Simulation summary

Q: What does r2SCAN give for the (001) surface of Bi-containing Si at +2.5% strain and a relative Br chemical potential of −0.45 eV?
A: The surface formation energy is 0.754 J/m², the potential for clearing is -1.11 eV, the phase-boundary distance is 0.63 eV and the seg. energy is -1.94 eV.